{"compound": "FeB", "space_group": "Cmcm", "system": "+4.5% shear strain between [100] and [001]", "method": "r²SCAN+rVV10", "total magnetic moment per atom [μB per atom]": 0.95, "experimental value": "unstrained FeB (Pnma): saturation moment per atom = 0.56 μB (extrapolated to 0 K)"}
{"compound": "NaGaVO4", "space_group": "I-4", "method": "LDA", "total magnetic moment per atom [μB per atom]": 0.14}